compound & space group & case & theory & result \\
\hline
cubic CuPdPtMo & F-43m, #216 & on the lattice of CoPtPdCu & TASK & electronic DOS in a window of about ±0.2 eV centered on the Fermi energy 0.916 states/eV per atom; average v_F 2.783 10⁵ m/s \\
monoclinic Al8N4AsP3 & Cm, #8 & +1.5% uniaxial strain along [010] & r2SCAN & E_strain 2.092 meV atom⁻¹; longitudinal stress in uniaxial tension (+) or compression (−) 3.001 GPa \\